First-principles data

DFT-r2SCAN predicts that MgCo2Al (P4/mmm) has an ε$_{2}$ at 0.5 eV excluding the intraband (Drude) term of 36, an ε$_{2}$ at 0.75 eV excluding the intraband (Drude) term of 30, an ε$_{2}$ at 1 eV excluding the intraband (Drude) term of 32, an ε$_{2}$ at 1.25 eV excluding the intraband (Drude) term of 22, an ε$_{2}$ at 1.5 eV excluding the intraband (Drude) term of 25 and an ε$_{2}$ at 2 eV excluding the intraband (Drude) term of 23.

DFT-r2SCAN gives ZrNiRuAl (F$\bar{4}$3m, cubic) an ε$_{2}$ at 3 eV excluding the intraband (Drude) term of 20 and an ε$_{2}$ at 5 eV excluding the intraband (Drude) term of 12.

DFT-r2SCAN gives Ca$_{8}$RhIn$_{2}$ (C2/m, monoclinic) an ε$_{2}$ at 3 eV excluding the intraband (Drude) term of 6.0 and an ε$_{2}$ at 5 eV excluding the intraband (Drude) term of 3.6.

r2SCAN+rVV10 gives Y$_{8}$Ga$_{3}$Te$_{4}$S (R$\bar{3}$m, rhombohedral) an ε$_{2}$ at 3 eV excluding the intraband (Drude) term of 9.0 and an ε$_{2}$ at 5 eV excluding the intraband (Drude) term of 8.8.

DFT-r2SCAN predicts that VNi$_{6}$Ge (P4/mmm, tetragonal) has an ε$_{2}$ at 3 eV excluding the intraband (Drude) term of 15 and an ε$_{2}$ at 5 eV excluding the intraband (Drude) term of 7.3.

DFT-r2SCAN gives HfZrC$_{2}$ (R$\bar{3}$m, rhombohedral) an ε$_{2}$ at 0.5 eV excluding the intraband (Drude) term of 29, an ε$_{2}$ at 0.75 eV excluding the intraband (Drude) term of 31, an ε$_{2}$ at 1 eV excluding the intraband (Drude) term of 25, an ε$_{2}$ at 1.25 eV excluding the intraband (Drude) term of 20, an ε$_{2}$ at 1.5 eV excluding the intraband (Drude) term of 17 and an ε$_{2}$ at 2 eV excluding the intraband (Drude) term of 15.

DFT-r2SCAN predicts that Sc2MgHf (R-3m) has an ε$_{2}$ at 0.5 eV excluding the intraband (Drude) term of 65, an ε$_{2}$ at 0.75 eV excluding the intraband (Drude) term of 50, an ε$_{2}$ at 1 eV excluding the intraband (Drude) term of 51, an ε$_{2}$ at 1.25 eV excluding the intraband (Drude) term of 33, an ε$_{2}$ at 1.5 eV excluding the intraband (Drude) term of 26 and an ε$_{2}$ at 2 eV excluding the intraband (Drude) term of 18.

DFT-r2SCAN predicts that La$_{2}$MgIn (Fm$\bar{3}$m, cubic) has an ε$_{2}$ at 3 eV excluding the intraband (Drude) term of 11 and an ε$_{2}$ at 5 eV excluding the intraband (Drude) term of 4.7.

DFT-r2SCAN gives Sc$_{2}$Pd$_{3}$Al (P$\bar{3}$m1, trigonal) an ε$_{2}$ at 3 eV excluding the intraband (Drude) term of 6.1 and an ε$_{2}$ at 5 eV excluding the intraband (Drude) term of 11.

DFT-r2SCAN predicts that CaNiCuAs2 (I-4m2) has an ε$_{2}$ at 3 eV excluding the intraband (Drude) term of 8.0 and an ε$_{2}$ at 5 eV excluding the intraband (Drude) term of 7.1.

DFT-r2SCAN gives TiIrO$_{4}$ (Cmmm, orthorhombic) an ε$_{2}$ at 3 eV excluding the intraband (Drude) term of 6.1 and an ε$_{2}$ at 5 eV excluding the intraband (Drude) term of 6.1.

DFT-r2SCAN gives Ni$_{2}$Cu (P$\bar{3}$m1, trigonal) an ε$_{2}$ at 3 eV excluding the intraband (Drude) term of 11 and an ε$_{2}$ at 5 eV excluding the intraband (Drude) term of 4.1.